First-principles data

Cd2Zn8Se3S5Te2 [C2] by Stillinger-Weber (force field) => transverse speed of sound in a polycrystal 2.518 km/s, elastic Debye temperature 293.4 K
O1 Pd1 Sc3(100) slab [I4/mcm, tetragonal], 9.0 Å thin film by r2SCAN meta-GGA => density of states within about 0.2 eV of the Fermi level 0.837 states/eV per atom
Ag1 La1 Y1 Zn1(110) slab [F-43m, cubic], 10.3 Å thin film by DFT-LDA => computed band gap 0.0 eV
Ca2 Cu3 Ga4 Zn1 [P-4m2, tetragonal], Sn atom occupying a Ga lattice site (site 3 of 3), 1-in-16 replacement by optB88-vdW (remark: doubtful: it includes the strain energy of another functional's geometry) => substitution energy 0.3 eV
BeZn4Se3Te2 [Imm2], Al substituting for Zn (site 2 of 4), 1 in 12 by MACE-MPA-0 (machine-learned potential) => substitution energy 0.3 eV
Au2 Bi1 In2 Sn1 [R3m, rhombohedral] by DFT (PBEsol) => density of states within about 0.2 eV of the Fermi level 0.337 states/eV per atom, shear modulus (Hill average) 14.83 GPa, Young's modulus (Hill average) 41.68 GPa, elastic constant C11 93.52 GPa, elastic constant C12 60.59 GPa, elastic constant C13 65.53 GPa
Ag4 Hf1 Sc1(110) slab [P4/mmm, tetragonal], 9.9 Å thin film by r2SCAN+SOC => work function 4.3 eV
Ru4 Ti5 W1 [P4/mmm, tetragonal], neutral Ti-on-W antisite, 40-atom supercell, elemental reference states by DFT (PBEsol) => formation energy -0.2 eV